[PBE0] baddeleyite (zirconia), Sr_Zr-F_i (remark: Sr_Zr–F_i can rearrange into a lower defect; F_i can rearrange into a lower defect): complex binding energy (Sr_Zr^-2 + F_i^-1 -> (Sr_Zr–F_i)^-3, positive if bound) = 0.35 eV
[PBE0] alpha-alumina, Hf_Al-Vac_O: complex binding energy (Hf_Al^-1 + Vac_O^-2 -> (Hf_Al–Vac_O)^-3, positive if bound) = 3.47 eV
[PBE0] hafnium oxide (space group Pca2_1), Mg_Hf-Sc_Hf (remark: the host may rearrange around Mg_Hf–Sc_Hf(+1); the host may rearrange around Mg_Hf(+1)): complex binding energy (Mg_Hf^+1 + Sc_Hf^0 -> (Mg_Hf–Sc_Hf)^+1, positive if bound) = 0.72 eV
[HSE06] silicon, N_Si-F_i: complex binding energy (N_Si^-1 + F_i^+1 -> (N_Si–F_i)^0, positive if bound) = 2.22 eV
[HSE06] β-gallium oxide, Ge_Ga-In_Ga: complex binding energy (Ge_Ga^+1 + In_Ga^0 -> (Ge_Ga–In_Ga)^+1, positive if bound) = 0.03 eV
[r2SCAN] rutile tin dioxide, Zn_Sn-Zn_Sn (remark: the host may rearrange around Zn_Sn–Zn_Sn(-1)): complex binding energy (Zn_Sn^-1 + Zn_Sn^0 -> (Zn_Sn–Zn_Sn)^-1, positive if bound) = 0.83 eV
[r2SCAN] indium phosphide, Se_P-Se_P: complex binding energy (Se_P^+1 + Se_P^+1 -> (Se_P–Se_P)^+2, positive if bound) = -0.28 eV
[PBE0] wurtzite AlN (space group P63mc), B on Al's site next to Zr on Al's site: complex binding energy (B_Al^+1 + Zr_Al^+1 -> (B_Al–Zr_Al)^+2, positive if bound) = -0.15 eV, complex binding energy (B_Al^0 + Zr_Al^+1 -> (B_Al–Zr_Al)^+1, positive if bound) = 0.17 eV, complex binding energy (B_Al^0 + Zr_Al^0 -> (B_Al–Zr_Al)^0, positive if bound) = 0.44 eV, complex binding energy (B_Al^0 + Zr_Al^-1 -> (B_Al–Zr_Al)^-1, positive if bound) = 0.66 eV
[HSE06] 2H-WS2 (space group P63/mmc), Nb on W's site next to interstitial H: complex binding energy (Nb_W^-1 + H_i^+1 -> (Nb_W–H_i)^0, positive if bound) = 0.80 eV
[r2SCAN] HZO (space group Pc), F_O-La_Hf, modeled as an ordered alloy (remark: the host may rearrange around F_O–La_Hf(+2); the host may rearrange around La_Hf(+1)): complex binding energy (F_O^+1 + La_Hf^+1 -> (F_O–La_Hf)^+2, positive if bound) = 0.08 eV
[HSE06] 4H-SiC (space group P63mc), Ge on Si's site next to a vacancy of Si (remark: Ge_Si–v_Si(0) can rearrange into a lower defect; Ge_Si–v_Si can rearrange into a lower defect; v_Si can rearrange into a lower defect): complex binding energy (Ge_Si^0 + Vac_Si^0 -> (Ge_Si–Vac_Si)^0, positive if bound) = -0.03 eV
[HSE06] β-silicon nitride, B_Si-Ge_Si: complex binding energy (B_Si^0 + Ge_Si^0 -> (B_Si–Ge_Si)^0, positive if bound) = 0.16 eV, complex binding energy (B_Si^-1 + Ge_Si^0 -> (B_Si–Ge_Si)^-1, positive if bound) = 0.12 eV
[r2SCAN] bixbyite indium oxide (space group Ia-3), Sn_In-W_In: complex binding energy (Sn_In^+1 + W_In^+3 -> (Sn_In–W_In)^+4, positive if bound) = -0.99 eV
[r2SCAN] zinc oxide, Na_Zn-H_i (remark: a level of Na_Zn may be missing): complex binding energy (Na_Zn^-1 + H_i^+1 -> (Na_Zn–H_i)^0, positive if bound) = 0.96 eV
[HSE06] germanium, C_Ge-Sb_Ge: complex binding energy (C_Ge^0 + Sb_Ge^+1 -> (C_Ge–Sb_Ge)^+1, positive if bound) = -0.02 eV
[HSE06] α-quartz silica (space group P3_221), Vac_O-Vac_Si (remark: v_O–v_Si(-4) may not be converged; v_Si(-4) may not be converged): complex binding energy (Vac_O^0 + Vac_Si^-4 -> (Vac_O–Vac_Si)^-4, positive if bound) = 1.01 eV
[r2SCAN] carbon (space group Fd-3m), Be_C-C_i (remark: Be_C–C_i(0) has rearranged away from the named sites): complex binding energy (Be_C^-1 + C_i^+1 -> (Be_C–C_i)^0, positive if bound) = 5.90 eV
[r2SCAN] zinc-blende SiGe, B_Si-Vac_Ge, modeled as an ordered alloy (remark: B_Si–v_Ge(-2) can rearrange into a lower defect; B_Si(-1) can rearrange into a lower defect; v_Ge(-1) can rearrange into a lower defect): complex binding energy (B_Si^-1 + Vac_Ge^-1 -> (B_Si–Vac_Ge)^-2, positive if bound) = -0.28 eV
[r2SCAN] aluminum arsenide, O_As-Vac_As (remark: the host may rearrange around O_As–v_As(0); O_As–v_As can rearrange into a lower defect): complex binding energy (O_As^+1 + Vac_As^-1 -> (O_As–Vac_As)^0, positive if bound) = 1.34 eV
[r2SCAN] hexagonal La2O3 (space group P-3m1), Si on La's site next to interstitial O (remark: the host may rearrange around O_i(+2)): complex binding energy (Si_La^+1 + O_i^+2 -> (Si_La–O_i)^+3, positive if bound) = 0.07 eV
[HSE06] Si2N2O (space group Cmc21), interstitial H next to interstitial H: complex binding energy (H_i^+1 + H_i^+1 -> (H_i–H_i)^+2, positive if bound) = -0.83 eV, complex binding energy (H_i^-1 + H_i^+1 -> (H_i–H_i)^0, positive if bound) = 3.29 eV
[PBE0] hexagonal boron nitride, Al_B-C_B: complex binding energy (Al_B^0 + C_B^+1 -> (Al_B–C_B)^+1, positive if bound) = 0.43 eV, complex binding energy (Al_B^0 + C_B^0 -> (Al_B–C_B)^0, positive if bound) = 0.17 eV, complex binding energy (Al_B^-1 + C_B^0 -> (Al_B–C_B)^-1, positive if bound) = 0.60 eV